Simulation summary

Formula, Space group, Method, Compression modulus [GPa]
Mo5Co, "Cmmm, orthorhombic", MACE-MPA-0 (machine-learned potential), 261
CaPbZn2O2S2, "P3m1, trigonal", rev-vdW-DF2, 72